With r2SCAN meta-GGA, we obtain for V₆PdGa (space group Pm3̄) a log moment slope with log volume of 5.50 and a hydrostatic bulk modulus of 155 GPa.

Calculations on Rh2MnSi (space group Fm-3m) with r2SCAN meta-GGA yield a log moment slope with log volume of 0.19 and a hydrostatic bulk modulus of 227 GPa.

Calculations on Sc₆Mg₅Ga (space group Cmmm) with r2SCAN meta-GGA yield a log moment slope with log volume of 3.32 and a hydrostatic bulk modulus of 55.8 GPa.

Calculations on Ba₅Sr₄Mg (space group P4/mmm) with r2SCAN meta-GGA yield a log moment slope with log volume of -0.18 and a hydrostatic bulk modulus of 10.7 GPa.

With r2SCAN meta-GGA, we obtain for ErCu(TeO₃)₂Br (space group P2₁/c) (remark: 4f moments left out) a log moment slope with log volume of -0.07 and a hydrostatic bulk modulus of 48.7 GPa.

With r2SCAN meta-GGA, we obtain for La₄Ge₃Si (space group Pmm2) a log moment slope with log volume of 0.06 and a hydrostatic bulk modulus of 67.2 GPa.

Calculations on V₆FeRu (space group Pm3̄) with r2SCAN meta-GGA yield a log moment slope with log volume of 3.85 and a hydrostatic bulk modulus of 208 GPa.

Calculations on KEuSiS4 (space group P21/m) with r2SCAN meta-GGA yield a log moment slope with log volume of 0.22 and a hydrostatic bulk modulus of 22.4 GPa.

With r2SCAN meta-GGA, we obtain for Cu2CoSn3S8 (space group R-3m) a log moment slope with log volume of 1.32 and a hydrostatic bulk modulus of 83.6 GPa.

Calculations on Ba₃SrAu₂ (space group C2/m) with r²SCAN+rVV10 yield a log moment slope with log volume of -2.69 and a hydrostatic bulk modulus of 13.2 GPa.

With r2SCAN meta-GGA, we obtain for LaGeTeO6 (space group P312) a log moment slope with log volume of 0.15 and a hydrostatic bulk modulus of 138 GPa.

Calculations on TaNb₃Mn₈ (space group P1) with r2SCAN meta-GGA yield a log moment slope with log volume of 2.08 and a hydrostatic bulk modulus of 96.1 GPa.